Q: What does r²SCAN+rVV10 give for triclinic Ir1 Mo1 Se4 (space group P1)?
A: The hole DOS effective mass is 2.7 m_e, the Nv at 300 K is 1.1e+20 cm⁻³ and the energy separation ΔE to the next valence band is 0.17 eV.